Compound & Space group & Functional & Result \\
\hline
Sc4HfGa5 & P4/mmm & r2SCAN & real part of the dielectric constant at a wavelength of 633 nm 4.1; imaginary part of the dielectric function at 633 nm 17 \\
tetragonal Zr$_4$IrGa & P4/mcc & r2SCAN & mean Bader basin volume V$_{Bader}$ of Zr 18.6 Å3; mean Bader basin volume V$_{Bader}$ of Ir 25.4 Å3; mean Bader basin volume V$_{Bader}$ of Ga 23.3 Å3 \\
VCrAlC & P-3m1 & r2SCAN & mean Bader basin volume V$_{Bader}$ of V 10.2 Å3; mean Bader basin volume V$_{Bader}$ of Cr 11.1 Å3; mean Bader basin volume V$_{Bader}$ of Al 15.2 Å3; mean Bader basin volume V$_{Bader}$ of C 9.9 Å3 \\
rhombohedral PbBi$_6$PtI$_{12}$ & R$\bar{3}$ & r2SCAN+rVV10 & V/N 40.4 A^3/atom \\